Computed values

formula & symmetry & system & functional & remark & result \\
\hline
trigonal In3Pd2 & P-3m1 & substitutional iron impurity at the palladium site (Fe_Pd), 1 in 12 & optB88-vdW & - & DOS spin polarization near EF -12.35 %; total spin moment per cell 1.924 Bohr magnetons; largest on-site spin moment 2.045 Bohr magnetons \\
trigonal Sn3Pt2RhLa3 & P31m & neutral tin-site vacancy (V_Sn), 27-atom cell, from the pure elements & optB88-vdW & doubtful: it includes the strain energy of another functional's geometry & formation energy 1.93 eV \\
Dy2Pd2Cd & P4/mbm & - & HSE06 hybrid DFT & - & net spin moment 2.08 μ_B/atom \\
trigonal Rh9La3B2Sb & P-3m1 & substitutional fluorine impurity at the boron site (F_B), 1 in 4 & GGA-PBEsol & - & density of states within about 0.4 eV of the Fermi energy 0.722 states/eV per atom \\
monoclinic BiSnAg2Te4 & P2/m & neutral tin-site vacancy (V_Sn), 32-atom cell, from the pure elements & SG4 & doubtful: it includes the strain energy of another functional's geometry & formation energy 1.61 eV \\
ThCrS3 & Pnma & (100) surface, 3.5 Å film & HSE06 hybrid DFT & not the ground state; doubtful: it includes the strain energy of another functional's geometry & surface formation energy 0.33 J m-2 \\
SrPt2Zn4 & P42/mnm & (001) surface, 10.3 Å film & GGA-PBEsol & doubtful & workfunction 3.89 eV \\
orthorhombic CrLaSe3(010) & Pnma & 7.9 Å film & SOGGA & doubtful: it includes the strain energy of another functional's geometry & surface formation energy 0.89 J m-2 \\
monoclinic VHf2Se3Te3 & Cm & - & r2SCAN+D3(BJ) & - & a-axis length 19.53 Å; b-axis length 3.752 Å; c lattice constant 6.536 Å; density 7.127 g/cm3; mean nearest-neighbour distance 2.671 Å; angle between the a and c axes of the conventional cell 90.83 ° \\
tetragonal BiSrBaF2 & I4mm & - & HSE12s & - & density of states within about 0.2 eV of the Fermi energy 0.143 states/eV per atom \\
hexagonal CuCaAs(11-20) & P-6m2 & 4.1 Å film & r2SCAN+rVV10 & - & electron affinity χ 3.13 eV \\
Ni5Pd4Fe4 & - & (100) thin film, about 9 Å thick (on the ordered crystal's own axes), with Pt for the outermost Fe & GGA-PBEsol & - & net spin moment 1.07 μ_B/atom \\
orthorhombic ordered Mg0.4Cd0.2Zn0.4Se(100) & Imm2 & 8.2 Å film & HISS & - & computed direct gap Eg,dir 3.439 eV \\
orthorhombic CuSc2S & Cmcm & - & optB88-vdW & doubtful: it includes the strain energy of another functional's geometry & formation energy from the elements -1.25 eV atom⁻¹ \\
orthorhombic MgB2C2(001) & Pnnm & 8.3 Å film & mBEEF & - & electron affinity χ 3.51 eV \\
tetragonal Na5HCl4(100) & I4/mmm & 7.8 Å film & PBEsol+D3(BJ) & doubtful: it includes the strain energy of another functional's geometry & surface formation energy 0.49 J m-2 \\